With r2SCAN+rVV10, we obtain for triclinic CsCuCl3 [P-1] an energy above competing phases of 98 meV/atom.

With r2SCAN+rVV10, we obtain for rhombohedral YAg2BiSe4 [R-3m] an energy above competing phases of 18 meV/atom.

Calculations on rhombohedral K3Cr4F12 [R-3] with r2SCAN+U+rVV10 yield an energy above competing phases of 27 meV/atom.

Calculations on Cu2MgZrO4 [C2/m] with r2SCANh yield an energy above competing phases of 55 meV/atom.

Calculations on tetragonal La3WN5 [I4/mcm] with r²SCAN yield an energy above competing phases of -4 meV/atom.

Calculations on tetragonal Cu3MnFeS4 [I-42m] with r²SCAN yield an energy above competing phases of 63 meV/atom, a cohesive energy of 3.99 eV/atom and a states at Fermi level of 0.34 per eV per atom.

With r2SCAN+rVV10, we obtain for monoclinic AgHg4O4F [C2/c] an energy above competing phases of 14 meV/atom.

Calculations on tetragonal RbLaF4 [I41/amd] with r²SCAN yield an energy above competing phases of 39 meV/atom.

With r²SCAN, we obtain for orthorhombic OsInGa2 [Pmn21] an energy above competing phases of 16 meV/atom.

Calculations on trigonal PaPtGe [P3m1] with r²SCAN yield an energy above competing phases of -140 meV/atom and a states at Fermi level of 0.71 per eV per atom.

Calculations on trigonal Li5Zn6Sc3S13 [P3m1] with r²SCAN yield an energy above competing phases of 20 meV/atom.

With r²SCAN, we obtain for hexagonal SrTh2O4(O2) [P63/mmc] an energy above competing phases of 101 meV/atom.